First-principles data

When ZrSi7C8 in Pm, no. 6 is calculated with PET-OMAD-S (machine-learned potential), the shear modulus (Hill average) is 117.5 GPa, the Young's modulus (Hill average) is 294.0 GPa, the Poisson's ratio (Hill average) is 0.251, the longitudinal speed of sound in a polycrystal is 9.899 km/s, the transverse speed of sound in a polycrystal is 5.709 km/s and the elastic Debye temperature is 847.3 K.
When Y2Mn2O7 in Fd-3m is calculated with SevenNet-l3i5 (machine-learned potential), the shear modulus (Hill average) is 90.67 GPa, the Young's modulus (Hill average) is 233.3 GPa, the elastic constant C11 is 302.2 GPa, the elastic constant C12 is 122.4 GPa, the elastic constant C44 is 91.20 GPa and the Poisson's ratio (Hill average) is 0.287.
We ran GGA-PBEsol on Lu2LiNaO4 in I-4m2, no. 119 and found that its shear modulus (Hill average) is 72.59 GPa, its Young's modulus (Hill average) is 181.1 GPa, its elastic constant C11 is 279.4 GPa, its elastic constant C12 is 107.6 GPa, its elastic constant C13 is 75.12 GPa and its elastic constant C33 is 118.2 GPa.
We ran PET-OMat-S (machine-learned potential) on Nb2CoCu in Pm and found that its shear modulus (Hill average) is 62.82 GPa, its Young's modulus (Hill average) is 168.9 GPa, its Poisson's ratio (Hill average) is 0.344, its longitudinal speed of sound in a polycrystal is 5.504 km/s, its transverse speed of sound in a polycrystal is 2.683 km/s and its elastic Debye temperature is 366.6 K.